Tl₂GeO₃ [Cmc2₁, No. 36] by hybrid DFT (HSE06) → theoretical least direct gap 3.57 eV
Cs₂(SH)(SeH) [Pm, No. 6] by hybrid DFT (HSE06) → theoretical least direct gap 3.97 eV, theoretical band gap with spin-orbit coupling 3.84 eV